We ran r2SCAN on r2SCAN+rVV10 geometries on a surface O atom (bonded to Si, and to W of the adsorbate; 0.8 Å below the adsorbate-free surface's top heavy atom) beside reacted WF6 (split into F5W (on O) and F (on Si)) on dried amorphous SiO2 substrate with exposed, strained silicon sites and 1.4 × 10¹⁴ free OH groups per cm² (adsorbate coverage of 0.69 per nm²) (remark: one small patch, and a learned potential made the glass; the surface is metastable, as it has a lower form; other products may be lower) and found that its Bader charge of O (ground state) is -1.26 e and its Bader charge of O (with the core hole, counting its charge) is -0.77 e.

We ran r2SCAN on r2SCAN+rVV10 geometries on a surface O atom (bonded to 2 Al, and to Mg of the adsorbate; level with the adsorbate-free surface's top heavy atom) beside the adsorbed product of the step O-H* + MgCp2 → O-Mg(C5H5)* + CpH on hydroxylated α-Al2O3(0001) slab carrying 15.3 bridging OH groups per square nanometer of surface (adsorbate coverage of 0.73 per nm²) (remark: the product may have lower forms) and found that its Bader charge of O (ground state) is -1.63 e and its Bader charge of O (with the core hole, counting its charge) is -0.91 e.

When a complex of an interstitial H atom and a F dopant on an O site (H(i)–F(O)) in monoclinic HfO2 (space group P2_1/c) (charge state -2, at the O site coordinated by 4 Hf at 2.14–2.25 Å) is calculated with DFT (r2SCAN), the Bader charge of O (one atom 3.4 Å from the defect's centre) is -1.29 e, the Bader charge of O (one atom 3.6 Å from the defect's centre) is -1.28 e and the Bader charge of Hf (one atom 4.7 Å from the defect's centre) is 2.61 e.

We ran DFT (r2SCAN) on C on O's site next to Si on Zr's site in monoclinic ZrO2 (space group P21/c) (charge -2, on the O site with 4 Zr at 2.15 to 2.27 Å) and found that its Bader charge of O (one atom 3.7 Å from the defect's centre) is -1.30 e, its Bader charge of Zr (one atom 3.9 Å from the defect's centre) is 2.65 e, its Bader charge of O (one atom 3.9 Å from the defect's centre) is -1.31 e and its Bader charge of O (one atom 5.0 Å from the defect's centre) is -1.30 e.

When a vacant O site (VO) in α-quartz GeO2 (net charge 0 e) is calculated with DFT (r2SCAN) (remark: the vacancy's electrons may be shared out unevenly), the Bader charge of O (one atom 2.9 Å from the defect's centre) is -1.26 e, the Bader charge of O (one atom 3.0 Å from the defect's centre) is -1.27 e, the Bader charge of O (mean over 2 atoms 3.2 Å from the defect's centre) is -1.27 e, the Bader charge of Ge (one atom 3.3 Å from the defect's centre) is 2.53 e, the Bader charge of O (one atom 3.5 Å from the defect's centre) is -1.27 e and the Bader charge of Ge (one atom 3.5 Å from the defect's centre) is 2.51 e.

We ran r2SCAN on r2SCAN+rVV10 geometries on an O atom (bonded to C and Al, and to Ga of the surface) of intact adsorbed AlMe2(OiPr) on a-InGaZnO4 with OH coverage of 6.9 nm⁻² (adsorbate coverage of 0.86 per nm²) (remark: one small patch, and a learned potential made the glass; the surface is metastable, as it has a lower form; a bond of the surface opens) and found that its Bader charge of O (ground state) is -1.33 e, its Bader charge of O (with the core hole, counting its charge) is -0.79 e and its adsorbate's gain of Bader electrons with the core hole (which overstates the charge transfer) is 0.19.

We ran r2SCAN on r2SCAN+rVV10 geometries on an O atom (in CO; bonded to C) of reacted CO (inserted into a surface Si-Si bond) on Si(100)-(2×1), with one OH and one H on each dimer, and every OH on the same side of the row (coverage 0.85 per nm²) (remark: other products may be lower; less sure, as electrons probably drifted into a level that the hole pulls down) and found that its Bader charge of O (with the core hole, counting its charge) is -0.69 e and its adsorbate's gain of Bader electrons with the core hole (which overstates the charge transfer) is 0.75.